Simulation summary

Formula  Space group  Case  Method  Mean density of states in a window of roughly ±0.4 eV centred on EF [states/eV per atom]
SrPt3C  P4mm  -  HSE06 hybrid DFT  0.124
AuAlZn  P4/mmm  4 + 4 superlattice  r2SCAN meta-GGA  0.299
B2 CoGa  Pm-3m  -  PBEsol+SOC  0.622
L10 VRh  -  -  DFT-LDA  1.093